Computed values

| Formula | Space group | Theory | Remark | Result |
|---|---|---|---|---|
| rhombohedral HgZnO$_2$ (mercury zinc oxide) | #166 | r²SCAN | - | magnitude of C$_Q$(O) 7.71 MHz; highest O NQR frequency 2.31 MHz |
| CaPdGa3 | I4mm | r²SCAN | - | principal component of the electric field gradient at the calcium site 1.92 ×10²¹ V/m²; Ca-site field-gradient asymmetry parameter 0.00; magnitude of C$_Q$(Ca) 1.89 MHz; highest Ca NQR frequency 0.406 MHz; principal component of the electric field gradient at the palladium site -2.66 ×10²¹ V/m²; Pd-site field-gradient asymmetry parameter 0.00 |
| SrPtH3 | C2/c | r2SCAN+SOC | - | spin splitting ΔE$_{VB}$ 0.00 meV; valence-band spin-splitting constant 0.00 eV Å; conduction-electron spin splitting 0.00 meV; spin-splitting coefficient α for conduction electrons 0.00 eV Å |
| tetragonal YAs$_2$O$_4$Cl | #90 | r2SCAN shifted to the HSE06 gap | - | direct absorption edge (α = 1 μm⁻¹) 4.37 eV; calculated blueshift of the absorption onset from the bandgap 0.07 eV; direct absorption edge (α = 10 μm⁻¹) 4.63 eV; direct absorption coefficient at 589 nm 0.00 per μm; photovoltaic efficiency limit of a 0.5 μm film from direct optical transitions 0.0 % |
| monoclinic BaZnSbF$_7$ | #14 | r²SCAN | - | cell volume per atom 14.7 Å³ per atom |
| orthorhombic ScPtP (scandium platinum phosphide) | #62 | r²SCAN | - | CIE L* 76; a* coordinate in CIELAB color space -1; CIELAB b* 1; C*$_{ab}$ 2 |
| tetragonal intermetallic VCu$_5$Zn$_4$ | #123 | r²SCAN | - | net magnetization 0.00 μB/atom |
| monoclinic La$_3$Mn$_4$AmO$_{12}$ (lanthanum manganese americium oxide) | #6 | r2SCAN+U | - | net magnetization 0.50 μB/atom |
| orthorhombic TlPbGaS$_3$ (thallium lead gallium sulfide) | #63 | r2SCAN+rVV10 | - | density of states effective mass for electrons 0.68 m₀; N$_C$ (300 K) 1.4e+19 cm⁻³; energy of the next conduction band above the lowest one 0.22 eV; hole eff. mass 0.54 m₀; hole DOS mass m$_{dh}$ 1.3 m₀; effective density of states in the valence band at 300 K 3.6e+19 cm⁻³ |
| MgMnAs | P4/nmm | r²SCAN | - | ρλ product along the least favorable axis 44.1 ×10⁻¹⁶ Ω m² |
| tetragonal intermetallic FeCoGa | #107 | r²SCAN | - | cell volume per atom 12.1 Å³ per atom |
| Zr3Ti2Pt3 | P63/mcm | r²SCAN | metallic, and in good metals electrons carry most of the heat | Pugh ratio (K/G) 2.42; longitudinal sound velocity v$_L$ 4.84 km/s; transverse speed of sound 2.50 km/s; v$_m$ 2.80 km/s; Debye temp. 316 K; minimum lattice contribution to the thermal conductivity 0.79 W/m-K |